DFT results

MgRa2PoO6 (Fm-3m)
functional: r2SCAN
mass density: 8.69 g/cm3
energy relative to competing phases: -52 meV/atom
cohesion energy: 4.59 eV atom⁻¹